Simulation summary

At the r2SCAN level, AsNb$_{8}$P$_{7}$ in Cmm2, orthorhombic (biaxially strained by +1.6% in the (010) plane, cell otherwise fixed) shows a mean distance to the nearest neighbour of 2.570 Å, a shortest distance from P to its first shell of neighbours of 2.561 Å and a longest distance from P to its first shell of neighbours of 2.593 Å.
According to r2SCAN, Rb2In2PbSn in P4mm (+5.4% shear strain between [001] and [110]) has a mean distance to the nearest neighbour of 3.262 Å, a shortest distance from Rb to its first shell of neighbours of 3.684 Å and a longest distance from Rb to its first shell of neighbours of 4.110 Å.
At the r2SCAN level, L12 Pt$_{3}$Ti in Pm$\bar{3}$m, cubic (+2% [111] uniaxial strain, lateral dimensions fixed) shows a mean distance to the nearest neighbour of 2.772 Å, a shortest distance from Ti to its first shell of neighbours of 2.772 Å and a longest distance from Ti to its first shell of neighbours of 2.810 Å.
At the r²SCAN+D3(BJ) level, Al4Se3S3 in Cm (+1% uniaxial strain along [001], other dimensions held) shows a mean distance to the nearest neighbour of 2.324 Å, a shortest distance from S to its first shell of neighbours of 2.201 Å and a longest distance from S to its first shell of neighbours of 2.376 Å.